DFT results

Crystal	Space group	Case	Functional	Result	measured
Re₃Pd	P6₃/mmc	no spin	r2SCAN meta-GGA	D_calc 18.96 g/cm^3; cohesive energy per atom 6.74 eV/atom; DOS(E_F) 0.347 per eV per atom	-
PtIn2 (C1) at In richness 0.8	-	-	PBE (five facets)	percentage of exposed {100} facets 0.262 %; average WF 4.03 eV; work function variability 34 meV; mean surface stress -0.280 N/m	-
zinc-blende ScN	F-43m	-	r2SCAN meta-GGA	D_calc 3.39 g/cm^3; cohesive energy per atom 6.24 eV/atom	ScN (cubic, Fm-3m): density = 4.21 g/cm³ (theoretical (fully dense) density); ScN (rock-salt, Fm-3m): cohesive energy = 6.7 eV per atom
RhPt₅Sn₂ (101) surface	I4mm	-	r2SCAN meta-GGA	surface energy 1.7 J/m2	-
ThPtAu₂	Pmmn	-	r2SCAN meta-GGA	D_calc 16.51 g/cm^3; cohesive energy per atom 5.46 eV/atom; DOS(E_F) 0.35 per eV per atom	-
Li₃SiBO₅	Pna2₁	-	r2SCAN meta-GGA	total magnetic moment per atom 0.0 μB/atom	-
BaCeO3	Pnma	-	r2SCAN meta-GGA	high-frequency dielectric constant ε_∞ (r2SCAN) 4.93	-
TbIrSi₃	I4mm	-	r2SCAN meta-GGA	D_calc 8.48 g/cm^3; energy above the lowest-energy combination of other phases -4 meV/atom; DOS(E_F) 0.26 per eV per atom	-
Rb₃TlNb₄N₈	P2₁2₁2₁	Zr at the Nb position	the study of a defect (r²SCAN, along one configuration coordinate)	Huang-Rhys factor of the defect 8.2	-
SrS₂	I4/mcm	-	a fit to the RPA's screening (on r²SCAN's bands)	screening wavenumber 1.30 Å⁻¹	-
B4CO4	I-4	-	r2SCAN meta-GGA	atomic volume 7 Å³ per atom	-
LaAlN₂	I-42d	-	r2SCAN meta-GGA	total magnetic moment per atom 0.0 μB/atom	-